DFT results

| Compound | Space group | System | Method | Remark | Result |
|---|---|---|---|---|---|
| cubic trivanadium silicide | - | chromium on the vanadium site, 8.33% Cr | GGA-PBEsol | doubtful: the cells may differ in a second way, such as a distortion that only some of them made, so their differences needn't come from the stated change | density of states N(E) averaged over approximately E$_F$ ± 0.4 eV 1.188 states/eV per atom |
| ordered Hf$_{0.5}$Zr$_{0.5}$Mo$_2$O$_8$ | #12 | - | r2SCAN+D3(BJ) | - | CBM effective mass 1.04 mₑ |
| Ni$_2$AuSn$_4$ intermetallic | #166 | cadmium on the gold site, 1 in 4 | GGA-PBEsol | - | substitutional energy 0.65 eV |
| platinum silver palladium germanide (Pt$_4$AgPdGe$_2$) | #8 | - | HISS+SOC | - | computed band gap 0.00 eV |
| Cs$_3$TeO$_4$F | #215 | neutral native fluorine interstitial, 36-atom cell | GGA-PBEsol | doubtful | computed largest energy gap near the Fermi level 2.324 eV |
| NiAgIn$_2$ intermetallic | #44 | - | PET-OMat-S (machine-learned potential) | - | cell volume per atom 19.3 Å³/atom |
| CuAsSe$_2$ | - | (100)-oriented film, about 8 Å thick (on the ordered crystal's own axes), with Sb for the outermost As | DFT-LDA | - | CBM depth below vacuum 4.55 eV |
| barium cadmium bismuth fluoride (BaCdBiF) | - | (100)-oriented film, about 9 Å thick (on the ordered crystal's own axes), with Sb for the outermost Bi | r2SCAN meta-GGA | - | computed E$_g$^dir 0.903 eV |
| tantalum tin platinum selenide (TaSnPt$_2$Se$_8$) | #6 | - | HSE06+D3(BJ) | - | density of states N(E) averaged over approximately E$_F$ ± 0.4 eV 0.188 states/eV per atom |
| V$_5$B$_2$P | #140 | neutral hydrogen interstitial defect, 32-atom cell | r2SCAN meta-GGA | - | largest displacement of a host atom 0.021 Å |
| MnRuNiAl intermetallic | #216 | (110) facet, 4.1 Å film | HSE06 hybrid DFT | - | work function Φ 4.21 eV |
| IrCo$_6$Ni$_5$ intermetallic | #65 | palladium on the cobalt site (next to 4 Co, 2 Ir and 6 Ni), 1 in 18 | SCAN+rVV10 | doubtful: it includes the strain energy of another functional's geometry | substitutional energy 0.31 eV |
| Rh$_3$Co$_7$ intermetallic | #38 | (110) facet, 3.9 Å film | HSE06 hybrid DFT | doubtful: it includes the strain energy of another functional's geometry | surface energy γ 1.76 J/m² |
| RhO2 | Pa-3 | (110) surface, 5.1 Å film | mBEEF | - | density of states N(E) averaged over approximately E$_F$ ± 0.2 eV 0.338 states/eV per atom |
| magnesium platinum boride (Mg$_2$Pt$_6$B) | #225 | neutral antisite magnesium on the platinum sublattice, 36-atom cell, from the pure elements | GGA-PBEsol | - | E$_f$ -0.76 eV |
| Pd$_2$CoNiSn$_8$ intermetallic | #139 | - | vdW-DF-cx | doubtful: it includes the strain energy of another functional's geometry | E$_f$ -0.20 eV/atom |